Calculated properties

DFT-HSE06 run on Cs_ad on free-standing ML 2H-MoS₂ (remark: depends on the cell's size; not checked against measurements) finished: binding energy of the free neutral atom to the sheet (positive if bound) = 1.83 eV
DFT-HSE06 run on an adatom of Zr on free-standing monolayer ZrNCl (β) (remark: depends on the cell's size; the same atoms are lower as another defect; not checked against measurements) finished: binding energy of the free neutral atom to the sheet (positive if bound) = 2.64 eV